{"formula": "Ga6P5Sb", "sg": "Cm, monoclinic", "xc": "HSE06", "calculated band gap [eV]": 1.13}
{"formula": "Nb2S", "sg": "C2/m, monoclinic", "case": "(100) face, 6.8 Å film", "xc": "HSE06", "calculated band gap [eV]": 0.00}
{"formula": "Ba2MoO4", "sg": "I4/mmm, tetragonal", "case": "(001) face, 13.5 Å film", "xc": "HSE06", "calculated band gap [eV]": 0.00}
{"formula": "ordered Sn1.5Ge1.5Cl8", "sg": "P1, triclinic", "xc": "r²SCAN+rVV10", "calculated band gap [eV]": 1.90}
{"formula": "FrCdP", "sg": "P4/nmm, tetragonal", "case": "(100) face, 11.2 Å film", "xc": "HSE06", "calculated band gap [eV]": 0.70}
{"formula": "antifluorite K2Po", "case": "(111) face, 14.3 Å film", "xc": "HSE06", "calculated band gap [eV]": 2.30}
{"formula": "YRhPdIn", "sg": "F-43m", "case": "(110) surface, 7.0 Å film", "xc": "HSE06", "calculated band gap [eV]": 0.00}
{"formula": "LaTi2Ga4", "sg": "I4/mmm", "case": "(101) surface, 12.7 Å film", "xc": "HISS", "calculated band gap [eV]": 0.00}
{"formula": "Co2ZnSn4", "sg": "R-3m, rhombohedral", "case": "(10-11) face, 3.6 Å film", "xc": "PBEsol", "calculated band gap [eV]": 0.00}
{"formula": "Y4CNS2", "sg": "P2/m, monoclinic", "xc": "HISS", "calculated band gap [eV]": 0.00}
{"formula": "K2SiH6", "sg": "P-3m1", "xc": "r2SCAN", "calculated band gap [eV]": 2.26}
{"formula": "LaScAgGa", "sg": "F-43m, cubic", "xc": "TM", "calculated band gap [eV]": 0.00}
{"formula": "CaRu2BSi2", "sg": "P4/mmm", "xc": "HSE06", "calculated band gap [eV]": 0.00}
{"formula": "BaCu2HfSe4", "sg": "I222", "case": "(010) surface, 11.5 Å film", "xc": "HSE06", "calculated band gap [eV]": 2.48}
{"formula": "WAl", "case": "film with its surfaces parallel to the (001) planes, about 12 Å thick ({100} on the underlying cubic axes), with Cu for the outermost Al", "xc": "HSE06", "calculated band gap [eV]": 0.00}
{"formula": "Fe2S3", "sg": "R-3c", "xc": "PBEsol+DMFT", "calculated band gap [eV]": 0.00}
{"formula": "ordered Mg0.5Cd0.25Zn0.25O", "sg": "Cm, monoclinic", "xc": "PBEsol", "calculated band gap [eV]": 1.13}
{"formula": "Li3LaAs2", "sg": "P-3m1, trigonal", "xc": "HSE12s", "calculated band gap [eV]": 0.77}
{"formula": "Ag8Cu", "case": "(100) film, about 9 Å thick ({731} on the underlying cubic axes), with Au for the outermost Ag", "xc": "HSE06", "calculated band gap [eV]": 0.00}
{"formula": "Ba6Sr8Ca", "sg": "R-3, rhombohedral", "xc": "TASK", "calculated band gap [eV]": 0.00}
{"formula": "IrSbS", "sg": "Pca21, orthorhombic", "xc": "GW (G0W0 from r²SCAN)", "calculated band gap [eV]": 1.51}
{"formula": "MoCo3Al2", "sg": "P4/mmm", "case": "(110) surface, 9.7 Å film", "xc": "HSE06", "calculated band gap [eV]": 0.00}
{"formula": "Sc2Ag3Ga2", "sg": "Cmmm", "case": "(100) surface, 10.3 Å film", "xc": "HSE06", "calculated band gap [eV]": 0.00}
{"formula": "ordered Cd0.75Zn0.25Se", "sg": "I-42m, tetragonal", "xc": "DSH", "calculated band gap [eV]": 1.98}
{"formula": "TeSe2", "sg": "C2/m, monoclinic", "case": "two-dimensional crystal, 3 layers", "xc": "evGW0@r²SCAN", "calculated band gap [eV]": 1.36}
{"formula": "BaRhCuSn2", "sg": "F222, orthorhombic", "xc": "PBEsol", "remark": "doubtful: it relaxed to a cell whose proportions differ from the given one's by over 8%", "calculated band gap [eV]": 0.00}
{"formula": "Mo2CoB2", "sg": "Immm, orthorhombic", "xc": "HSE06", "calculated band gap [eV]": 0.00}
{"formula": "Yb2Co3NiSi4", "sg": "C222, orthorhombic", "xc": "HSEsol", "calculated band gap [eV]": 0.00}
{"formula": "Nb4NiInC2", "sg": "P-6m2, hexagonal", "case": "(11-20) face, 6.2 Å film", "xc": "PBEsol", "calculated band gap [eV]": 0.00}
{"formula": "Ni3Ga2Al", "sg": "P-3m1, trigonal", "case": "(10-10) face, 10.5 Å film", "xc": "HSEsol", "calculated band gap [eV]": 0.00}
{"formula": "Sr2CaAu", "sg": "Pnma, orthorhombic", "case": "(010) face, 10.3 Å film", "xc": "HSE06", "calculated band gap [eV]": 0.00}
{"formula": "Hf2RuAu6", "sg": "C2/m, monoclinic", "xc": "optB88-vdW", "calculated band gap [eV]": 0.00}